Computed values

| crystal | case | method | remark | result |
|---|---|---|---|---|
| F2 on non-crystalline Al2O3 with 7.2 F per nm² | coverage 0.90 per nm², intact | RPBE-D3//r²SCAN+rVV10 | not checked against measurements; one small patch, and a learned potential made the glass; the surface is metastable, as it has a lower form; at best metastable, as a reacted form is lower in r2SCAN+rVV10 | adsorption energy (negative if bound) -0.19 eV |
| interstitial carbon at the commensurate Ti(0001)/RuAl(110) interface | one solute atom per 1.26 nm², matched at 10:18 surface cells, rotated by 5.3°, Ti strained by -2.2% and -4.2% | DFT-PBEsol | not checked against measurements; an idealized interface, with no sites tried inside the Ti | segregation energy from an interstitial site in bulk RuAl (negative if bound) (most stable site) -1.64 eV |
| gaseous NiOF | name: fluorooxonickel | ωB97X-D3(BJ) | - | harmonic wavenumber (mode 1 of 4 in ascending order) 166 cm-1; harmonic wavenumber (mode 2 of 4 in ascending order) 171 cm-1; harmonic wavenumber (mode 3 of 4 in ascending order) 654 cm-1; harmonic wavenumber (mode 4 of 4 in ascending order) 879 cm-1 |
| the gas-phase dissociative electron attachment e⁻ + Sb(CF3)Cl2 → SbCl2⁻ + CF3 | - | ωB97M-V//ωB97X-D3(BJ) | not checked against measurements; a ground state's spin is unsure | thermochemical threshold energy at 0 K 0.42 eV |
| the gas-phase ion-pair formation e⁻ + AsH2(SiH3) → AsH(SiH3)⁺ (rearranged) + H⁻ + e⁻ | - | PBE0-D3(BJ)//ωB97X-D3(BJ) | not checked against measurements | thermochemical threshold energy at 0 K 10.49 eV |
| gaseous InH2F | - | rev-vdW-DF2//r²SCAN+rVV10 | only r2SCAN+rVV10 has a lab check's verdict | dimerisation energy (per dimer, negative if bound) -1.83 eV |
| the gas-phase reaction RhCp(CO)(OH2) → RhCp(CO) + H2O | - | a collision-limit estimate on CCSD(T)//PBE0-D3(BJ) | not checked against measurements; a ground state's spin is unsure | log10 of an upper bound on the high-pressure rate constant in s⁻¹ (200 °C) 8.8; log10 of an upper bound on the high-pressure rate constant in s⁻¹ (300 °C) 10.2; log10 of an upper bound on the high-pressure rate constant in s⁻¹ (400 °C) 11.2 |
| gaseous IrCl2 | - | PBE0-D3(BJ) | spin-orbit coupling is treated only roughly | dipole moment 0.00 D; HOMO energy -7.88 eV; computed HOMO-LUMO gap 3.19 eV; zero-point energy 5.9 kJ/mol; standard entropy at 298 K 291 J/(mol K); harmonic wavenumber of the strongest infrared band 428 cm-1 |
| gaseous BCl(NEtMe) | name: chloro(ethylmethylamido)boron | CCSD(T)//ωB97X-D3(BJ) | not checked against measurements | vertical ionization energy 7.76 eV; adiabatic ionization energy 6.28 eV; vertical electron affinity 0.17 eV; adiabatic electron affinity 0.62 eV; anion vertical detachment energy 1.18 eV |
| amorphous In2O3 | In atom (bonded to 5 O; 3.31 Å from the defect) at interstitial H (charge +1; as a hydroxyl; nearest metals In at 2.6 Å, In at 2.8 Å, In at 2.9 Å, In at 3.2 Å and In at 3.3 Å) | LAK on r²SCAN geometries | such values missed their lab check, which had only other elements; a learned potential made the glass | quadrupole coupling C_Q of ¹¹⁵In 249 MHz |
| amorphous SiO2 surface bearing 4.1 OH groups per nm² | (cyclopentadienyl)tris(dimethylamido)hafnium adsorbed on a full inhibitor layer of HCOOH (bound by HCOOH + OH* → CHO2* + H2O; 4.1 per nm²), less one molecule per cell,, 1.45 nm² cell | r²SCAN+rVV10 | one patch of a glass that a learned potential made; the slab has a lower form | shortest distance from the molecule's N to an inhibitor's H 2.48 Å; height of the precursor's Hf above the undisturbed layer's top heavy atom 0.5 Å; net Bader charge of the adsorbed molecule 0.07 e |
| clean Al(111) surface | C atom (bonded to 2 H, C and S) of intact adsorbed EtSH, coverage 0.91 per nm² | r²SCAN on r²SCAN+rVV10 geometries | - | Bader charge of C (ground state) -0.10 e; Bader charge of C (with the core hole, counting its charge) -1.05 e; adsorbate's gain of Bader electrons with the core hole (which overstates the charge transfer) 0.65 |
| gaseous NbO2 | name: niobium dioxide | ωB97M-V without VV10//ωB97X-D3(BJ) | - | dipole moment 5.60 D |
| Hf0.5Zr0.5O2 (polar orthorhombic Pca2₁) doped with Ba on 6.25% of the cation sublattice and charge-balanced by vacancies on 3.12% of O sites | stress-free, one quasi-random Hf15Zr15Ba2O62 cell | DFT (r2SCAN) | not checked against measurements | Hill bulk modulus 180 GPa; Hill shear modulus 95 GPa |
| CH3C(CH)(CH3)NH2 adsorbed on Rh(111) | - | rev-vdW-DF2 | - | net Bader charge on the adsorbate -0.06 e; work function change on adsorption (one adsorbate per 1.01 nm²) -1.21 eV; highest harmonic wavenumber of the adsorbate 3400 cm-1 |
| gas-phase reaction Rh(C5Me5)(CO)2 + NH3 → Rh(NH2)(CO)2 + C5Me5H | - | r²SCAN-D4//PBE0-D3(BJ) | not checked against measurements; the saddle lies below the separated products; the barrier from the reactants' complex may be much higher | activation enthalpy at 298 K (one step, from separated reactants) 123.4 kJ/mol |
| gaseous Si2H3 | name: disilenyl radical | ωB97M-V//ωB97X-D3(BJ) | - | change in the cation's energy on relaxing from the neutral's geometry -1.02 eV; change in the anion's energy on relaxing from the neutral's geometry -0.05 eV |
| β-Si3N4(0001) with 6.0 NH2 and 6.0 NH per nm² | B atom (in BCl2; bonded to 2 Cl, and to N of the surface) of the adsorbed product of the step N-H* + BCl3 → N-BCl2* + HCl, coverage 0.67 per nm² | PBEsol ΔSCF on r²SCAN+rVV10 geometries | its lab check passed, but had no case like this; the product may have lower forms; less sure, as electrons probably drifted into a level that the hole pulls down | core-level B 1s binding energy (from the vacuum level of the adsorbate-free surface, calibrated to one measured line) 196.20 eV |
| low-density a-InGaZnO4 model with ρ = 5.24 g·cm⁻³ | Ga atom (with a share of the trapped electrons; neighbours O at 1.86, 1.87 and 1.92 Å; nearest metal Ga at 2.44 Å; 1.45 Å from the defect) at an O vacancy (charge 0; the missing O was bonded to 2 Ga and 1 Zn; nearest metals Ga at 1.5 Å, Ga at 1.6 Å, Zn at 1.9 Å, Zn at 3.1 Å and Ga at 3.7 Å) | DFT (r2SCAN) | such values missed their lab check; a learned potential made the glass | quadrupole coupling C_Q of ⁷¹Ga 18.0 MHz; field-gradient asymmetry η 0.67 |
| gas-phase ion-pair formation e⁻ + In(OMe)3 → In(OMe)2⁻ + OCH3⁺ (rearranged) + e⁻ | - | ωB97M-V//ωB97X-D3(BJ) | not checked against measurements | thermochemical threshold energy at 0 K 7.38 eV |
| Ga_Se in free-standing monolayer 2H-WSe2 | - | hybrid DFT (HSE06) | such sites, shapes and spins missed their lab check | net spin moment (charge +1) 0.0 μB; distance from the Ga atom to its nearest neighbour, W (charge +1) 3.35 Å; Bader charge of the Ga atom (charge +1) 0.51 e; distance from the Ga atom to its nearest neighbour, W (charge 0) 3.17 Å; Bader charge of the Ga atom (charge 0) 0.38 e; net spin moment (charge -1) 0.0 μB |
| CH3C(C)CH3 on Mo(110) | - | rev-vdW-DF2 | - | shortest bond from adsorbate C to surface Mo 2.09 Å; longest C-C bond length within the adsorbate 1.51 Å |
| aqueous [Sb(SO4)(OH)(H2O)2] | seesaw, singlet, ligand bound by 1 sulfuryl O; ligand, in any protonation state: sulfate | B3LYP-D4/C-PCM with no outer waters | - | highest harmonic wavenumber 3801 cm-1 |
| antiparallel bilayer of boron phosphide on WS2 in AbA Ba stacking | sites lettered from the bottom, anions in capitals, strained to a common lattice | DFT (LDA) | not checked against measurements | valence band maximum relative to the vacuum above -5.303 eV; conduction band minimum relative to the vacuum above -4.479 eV |